DFT results

* ε-zirconium dihydride: SevenNet-l3i5 (machine-learned potential) single-crystal elastic constant C44 23.27 GPa, Poisson's ratio (Voigt–Reuss–Hill average) 0.439, longitudinal sound speed in the polycrystalline material 5.430 km s⁻¹, transverse wave speed c_T in a polycrystalline solid 1.789 km s⁻¹, Debye temperature from elastic wave velocities 288.2 K